First-principles data

| formula | system | method | remark | result |
|---|---|---|---|---|
| a-SiO₂ (4.1 OH/nm²) | reaction O-H* + Hf(NMe2)4 → O-Hf(NMe2)3* + HNMe2 (Hf(NMe2)4 = tetrakis(dimethylamido)hafnium) at a full inhibitor layer of butyltrihydroxysilane (bound by Si(nBu)(OH)3 + H* → SiC4H11O2* + H2O; 2.8 per nm²), less one molecule per cell,, surface cell area 1.45 nm² | ωB97M-V//r2SCAN+rVV10 | not checked against measurements; from a constrained structure, not a true saddle; one patch of a glass that a learned potential made; the slab has a lower form | apparent activation energy relative to the separated reactants -1.61 eV |
| clean W(110) | reaction Mo(NtBu)2(NMe2)2 → Mo(NtBu)2(NMe2)* + NMe2* (Mo(NtBu)2(NMe2)2 = bis(tert-butylimido)bis(dimethylamido)molybdenum) at a full inhibitor layer of pyridine (bound by pyridine → C5H4N* + ½ H2; 4.7 per nm²), surface cell area 1.48 nm² | rev-vdW-DF2//r2SCAN+rVV10 | not checked against measurements; a structure isn't fully relaxed; from a constrained structure, not a true saddle | apparent activation energy relative to the separated reactants 6.78 eV; activation energy from the adsorbed state 7.40 eV; ΔETS, inhibited minus uninhibited surface, each at its best site 11.52 eV |
| NH₂/NH-terminated amorphous Si₃N₄ (4.3 NH₂/nm², 4.3 NH/nm²) | reaction [C2H3O2]* + Hf(MeCp)2Me2 → Me* + [C2H3O2]Hf(MeCp)2Me (Hf(MeCp)2Me2 = dimethylbis(methylcyclopentadienyl)hafnium) at a full inhibitor layer of acetic acid (bound by AcOH + NH2* → C2H3O2* + NH3; 4.3 per nm²), surface cell area 1.16 nm² | rev-vdW-DF2//r2SCAN+rVV10 | not checked against measurements; an unconfirmed saddle; its edge-sharing tetrahedra may be unusually reactive; one patch of a glass that a learned potential made; the slab has a lower form | apparent activation energy relative to the separated reactants 1.64 eV; activation energy from the adsorbed state 2.48 eV |
| amorphous HfO2 with 6.7 OH per nm² | reaction O-[C3H9Si]* + Hf(OtBu)4 → O-Hf(OtBu)3* + [C3H9Si]OtBu (Hf(OtBu)4 = tetrakis(tert-butoxo)hafnium) at a full inhibitor layer of (dimethylamino)trimethylsilane (bound by SiMe3(NMe2) + H* → SiC3H9* + C2H7N; 2.5 per nm²), less one molecule per cell,, 1.19 nm² cell | r2SCAN+rVV10 | not checked against measurements; an unconfirmed saddle; one patch of a glass that a learned potential made | apparent activation energy relative to the separated reactants 0.60 eV |
| amorphous Al2O3 with 7.2 OH per nm² | reaction O-H* + MoF6 → O-MoF5* + HF at a full inhibitor layer of bis(dimethylamino)dimethylsilane (bound by SiMe2(NMe2)2 + H* → SiC4H12N* + C2H7N; 1.8 per nm²), less one molecule per cell,, 1.11 nm² cell | HSE06-D3(BJ)//r2SCAN+rVV10 | not checked against measurements; one patch of a glass that a learned potential made; the slab has a lower form | apparent activation energy relative to the separated reactants -0.52 eV; activation energy from the adsorbed state 0.55 eV; ΔETS, inhibited minus uninhibited surface, each at its best site 0.74 eV; energy of the adsorbed products relative to the separated reactants -1.91 eV; reaction energy from the separated reactants to the separated products -1.27 eV |
| clean Ru(0001) | reaction Ru(EtCp)2 → C14H17Ru* + H* (by C-H scission; Ru(EtCp)2 = bis(ethylcyclopentadienyl)ruthenium) at a full inhibitor layer of butylphosphonic acid (bound by BuPO3H2 → PC4H10O3* + ½ H2; 5.7 per nm²), surface cell area 1.57 nm² | rev-vdW-DF2//r2SCAN+rVV10 | not checked against measurements; a structure isn't fully relaxed; a surface atom is drawn up, over an unknown barrier; from a constrained structure, not a true saddle; the reference layer relaxed to a lower form | apparent activation energy relative to the separated reactants 7.73 eV; activation energy from the adsorbed state 8.33 eV; ΔETS, inhibited minus uninhibited surface, each at its best site 9.56 eV |